{"formula": "Ta8Ru3Zn intermetallic", "sg": "P4/mmm, tetragonal", "xc": "HSE", "formation enthalpy [eV/atom]": -0.29}
{"formula": "YNi4GaAl2 intermetallic", "sg": "R-3m, rhombohedral", "xc": "vdW-DF2", "formation enthalpy [eV/atom]": -0.51}
{"formula": "Ge2MoTe4", "sg": "C2/m, monoclinic", "xc": "GAM", "formation enthalpy [eV/atom]": 0.15}
{"formula": "Li2CaPH", "sg": "Cmcm, orthorhombic", "xc": "SevenNet-0 (machine-learned potential)", "formation enthalpy [eV/atom]": -0.72}
{"formula": "barium calcium molybdenum oxide Ba2CaMoO6", "sg": "C2/m, monoclinic", "xc": "r²SCAN", "formation enthalpy [eV/atom]": -2.99}
{"formula": "LaMnNP", "sg": "P4/nmm", "case": "spins ferromagnetic", "xc": "optB88-vdW", "remark": "doubtful: it includes the strain energy of another functional's geometry", "formation enthalpy [eV/atom]": -1.27}
{"formula": "lanthanum bromide LaBr3", "sg": "P63/mmc, hexagonal", "xc": "r²SCAN", "formation enthalpy [eV/atom]": -2.25, "measured": "LaBr3 (P63/m): formation enthalpy -907.2 kJ/mol, or -2.351 eV/atom"}
{"formula": "Cd2Ge2Sb3P", "sg": "C2, monoclinic", "xc": "PET-MAD-S 1.6 (machine-learned potential)", "formation enthalpy [eV/atom]": -0.03}
{"formula": "Ca2Ir4ZnSi3", "sg": "P-4m2", "xc": "HSE", "formation enthalpy [eV/atom]": -0.88}
{"formula": "WMoSTe3", "sg": "P3m1, trigonal", "xc": "DFT-LDA", "remark": "doubtful: it includes the strain energy of another functional's geometry", "formation enthalpy [eV/atom]": -0.36}
{"formula": "Cr3Pd", "sg": "Pm-3n", "xc": "SCAN+rVV10", "formation enthalpy [eV/atom]": 0.42}
{"formula": "titanium cobalt palladium silicide Ti3Co2PdSi3", "sg": "Cm, monoclinic", "xc": "r²SCAN", "formation enthalpy [eV/atom]": -0.36}
{"formula": "MgIr2Sn2 intermetallic", "sg": "Pmmn, orthorhombic", "xc": "PET-MAD-S 1.6 (machine-learned potential)", "formation enthalpy [eV/atom]": -0.35}
{"formula": "zirconium palladium nickel silicide ZrPd2NiSi4", "sg": "Pm, monoclinic", "xc": "MS-B86bl", "remark": "doubtful: it includes the strain energy of another functional's geometry", "formation enthalpy [eV/atom]": -0.49}
{"formula": "Ti5Ni4Al intermetallic", "sg": "P4/mmm, tetragonal", "xc": "MACE-MPA-0 (machine-learned potential)", "formation enthalpy [eV/atom]": -0.36}
{"formula": "barium cobalt platinum nitride Ba2CoPtN", "sg": "P4/mmm, tetragonal", "xc": "revTPSS", "remark": "not the ground state; doubtful: it includes the strain energy of another functional's geometry", "formation enthalpy [eV/atom]": -0.38}
{"formula": "CrCo6Sn", "sg": "P4/mmm", "xc": "rVV10", "remark": "doubtful", "formation enthalpy [eV/atom]": 0.08}
{"formula": "NbWMoCo5", "sg": "Amm2", "xc": "GGA-PBEsol", "formation enthalpy [eV/atom]": -0.03}
{"formula": "hafnium tungsten oxide HfWO4", "sg": "I41md, tetragonal", "xc": "TPSS", "remark": "doubtful: it includes the strain energy of another functional's geometry", "formation enthalpy [eV/atom]": -2.55}
{"formula": "Fe2Co2Al7 intermetallic", "sg": "C2/m, monoclinic", "xc": "GGA-PBEsol", "formation enthalpy [eV/atom]": -0.40}
{"formula": "NbPtCu4 intermetallic", "sg": "F-43m, cubic", "xc": "BLYP", "remark": "doubtful: it includes the strain energy of another functional's geometry", "formation enthalpy [eV/atom]": -0.07}
{"formula": "MnPt3Pd", "sg": "Imm2", "xc": "r²SCAN-L", "remark": "not the ground state; doubtful: it includes the strain energy of another functional's geometry", "formation enthalpy [eV/atom]": -0.22}
{"formula": "Sn2VSe5S", "sg": "Cm, monoclinic", "xc": "MS-PBEl", "remark": "doubtful: it includes the strain energy of another functional's geometry", "formation enthalpy [eV/atom]": -0.39}
{"formula": "AsSb", "sg": "Fm-3m, cubic", "xc": "MACE-MPA-0 (machine-learned potential)", "remark": "doubtful: it includes the strain energy of another functional's geometry", "formation enthalpy [eV/atom]": 0.05}
{"formula": "Na4Y2ScInTe8", "sg": "C2/m", "xc": "r²SCAN-L", "remark": "doubtful: it includes the strain energy of another functional's geometry", "formation enthalpy [eV/atom]": -1.26}
{"formula": "Sc8Si2N2Se3S", "sg": "C2/m, monoclinic", "xc": "BEEF-vdW", "formation enthalpy [eV/atom]": -1.34}
{"formula": "ScZr3Cu4 intermetallic", "sg": "I4/mmm, tetragonal", "case": "I4/mmm atomic arrangement with 42% mixed pairs", "xc": "GGA-PBEsol", "formation enthalpy [eV/atom]": -0.14}
{"formula": "Bi2SbTe3", "sg": "P-3m1, trigonal", "xc": "BEEF-vdW", "remark": "doubtful: it includes the strain energy of another functional's geometry", "formation enthalpy [eV/atom]": -0.18}
{"formula": "SiPtGe", "sg": "Pnma", "xc": "r²SCAN", "formation enthalpy [eV/atom]": -0.25}
{"formula": "zirconium molybdenum nitride ZrMoN2", "sg": "P-6, hexagonal", "xc": "r²SCAN", "formation enthalpy [eV/atom]": -1.21}
{"formula": "FeRh2In3", "sg": "P4/mmm", "xc": "vdW-DF-cx", "remark": "not the ground state; doubtful: it includes the strain energy of another functional's geometry", "formation enthalpy [eV/atom]": -0.13}
{"formula": "palladium antimonide Pd3Sb", "sg": "Pm-3m, cubic", "xc": "MS-PBEl", "formation enthalpy [eV/atom]": -0.41}